Calculated properties

an isolated pair of neutral H and I atoms, lowest electronic state found, positive if the I end is positive; scalar-relativistic r2SCAN; μ at 0.05 Å separation: -0.12 D; μ at 0.07 Å separation: -0.06 D; μ at 0.1 Å separation: -0.04 D; μ at 0.125 Å separation: -0.06 D; μ at 0.15 Å separation: -0.06 D; μ at 0.2 Å separation: -0.05 D
interstitial O in amorphous In-Ga-Zn-O with an In:Ga:Zn atomic ratio of 2:3:1, site hosting a peroxo group at defect charge 0, each O bound to two In (2.16, 2.26 Å for one and 2.16, 2.24 Å for the other), Fermi level at the bottom of the conduction band, with respect to 1/2 O2; HISS (remark: a learned potential made the glass; not checked against measurements, and a related check on crystals missed; a single hole may be bound too weakly; one site in one model); formation energy in charge state -1: -0.64 eV